Simulation summary

We ran r2SCAN+rVV10 on HgZn2Te3 (Cc) and found that its mean on site force constant (Hg) is 68 N/m, its mean on site force constant (Zn) is 84 N/m and its mean on site force constant (Te) is 119 N/m.

We ran r2SCAN+rVV10 on Si(NH3)2F4·2NH3 (Cmce) and found that its mean on site force constant (Si) is 604 N/m, its mean on site force constant (N) is 827 N/m, its mean on site force constant (H) is 265 N/m and its mean on site force constant (F) is 168 N/m.

We ran r2SCAN meta-GGA on Heusler Au2ZrIn and found that its mean on site force constant (Au) is 64 N/m, its mean on site force constant (Zr) is 109 N/m and its mean on site force constant (In) is 93 N/m.

We ran r2SCAN meta-GGA on Sr3CaRhO6 (R-3c) and found that its mean on site force constant (Sr) is 112 N/m, its mean on site force constant (Ca) is 170 N/m, its mean on site force constant (Rh) is 521 N/m and its mean on site force constant (O) is 144 N/m.

We ran r2SCAN meta-GGA on beta-LiAg (Pm-3m) and found that its mean on site force constant (Li) is 45 N/m and its mean on site force constant (Ag) is 44 N/m.

We ran r2SCAN meta-GGA on ZrTeO5 (C2/c) and found that its mean on site force constant (Zr) is 339 N/m, its mean on site force constant (Te) is 766 N/m and its mean on site force constant (O) is 250 N/m.

We ran r2SCAN+rVV10 on PdAuF6 (P-1) and found that its mean on site force constant (Pd) is 698 N/m, its mean on site force constant (Au) is 233 N/m and its mean on site force constant (F) is 135 N/m.

We ran r2SCAN+rVV10 on LaZnSbS (R-3m) and found that its mean on site force constant (La) is 119 N/m, its mean on site force constant (Zn) is 53 N/m, its mean on site force constant (Sb) is 93 N/m and its mean on site force constant (S) is 110 N/m.

When strontium orthogermanate (Sr2GeO4) (I4/mmm) is calculated with r2SCAN meta-GGA, the mean on site force constant (Sr) is 137 N/m, the mean on site force constant (Ge) is 385 N/m and the mean on site force constant (O) is 177 N/m.

When Ba3MnSb2O9 (C2/c) is calculated with r2SCAN+U, the mean on site force constant (Ba) is 84 N/m, the mean on site force constant (Mn) is 144 N/m, the mean on site force constant (Sb) is 608 N/m and the mean on site force constant (O) is 176 N/m.

We ran r2SCAN meta-GGA on ZnAlON (Pmc21) and found that its mean on site force constant (Zn) is 163 N/m, its mean on site force constant (Al) is 377 N/m, its mean on site force constant (O) is 234 N/m and its mean on site force constant (N) is 330 N/m.

We ran r2SCAN meta-GGA on Rb2AgBrF8 (Immm) and found that its mean on site force constant (Rb) is 33 N/m, its mean on site force constant (Ag) is 497 N/m, its mean on site force constant (Br) is 355 N/m and its mean on site force constant (F) is 107 N/m.

We ran r2SCAN+U+rVV10 on CsVBr3 (P63/mmc) and found that its mean on site force constant (Cs) is 22 N/m, its mean on site force constant (V) is 130 N/m and its mean on site force constant (Br) is 64 N/m.

When MgCrN2 (P63/mmc) is calculated with r2SCAN meta-GGA, the mean on site force constant (Mg) is 207 N/m, the mean on site force constant (Cr) is 432 N/m and the mean on site force constant (N) is 295 N/m.

When Al2S3 (Cc) is calculated with r2SCAN meta-GGA, the mean on site force constant (Al) is 208 N/m and the mean on site force constant (S) is 163 N/m.

When yttrium scandate (YScO3) (P63cm) is calculated with r2SCAN meta-GGA, the mean on site force constant (Y) is 227 N/m, the mean on site force constant (Sc) is 285 N/m and the mean on site force constant (O) is 179 N/m.

When rhodonite (manganese metasilicate) (P-1) is calculated with r2SCAN+U, the mean on site force constant (Mn) is 137 N/m, the mean on site force constant (Si) is 742 N/m and the mean on site force constant (O) is 318 N/m.

When antifluorite magnesium silicide is calculated with r2SCAN meta-GGA, the mean on site force constant (Mg) is 74 N/m and the mean on site force constant (Si) is 116 N/m.

We ran r2SCAN meta-GGA on Y3AlO6 (R-3) and found that its mean on site force constant (Y) is 274 N/m, its mean on site force constant (Al) is 243 N/m and its mean on site force constant (O) is 186 N/m.

When BaCaZnSb2 (Cmc21) is calculated with r2SCAN+rVV10, the mean on site force constant (Ba) is 55 N/m, the mean on site force constant (Ca) is 74 N/m, the mean on site force constant (Zn) is 59 N/m and the mean on site force constant (Sb) is 90 N/m.

We ran r2SCAN meta-GGA on Ba3Si4 (P42/mnm) and found that its mean on site force constant (Ba) is 57 N/m and its mean on site force constant (Si) is 113 N/m.

We ran r2SCAN+U on FeSb2O6 (P42/mnm) and found that its mean on site force constant (Fe) is 190 N/m, its mean on site force constant (Sb) is 537 N/m and its mean on site force constant (O) is 238 N/m.

We ran r2SCAN meta-GGA on YNiGe2 (Cmcm) and found that its mean on site force constant (Y) is 90 N/m, its mean on site force constant (Ni) is 151 N/m and its mean on site force constant (Ge) is 140 N/m.

We ran r2SCAN meta-GGA on Sc5Pd4Si6 (Immm) and found that its mean on site force constant (Sc) is 123 N/m, its mean on site force constant (Pd) is 139 N/m and its mean on site force constant (Si) is 172 N/m.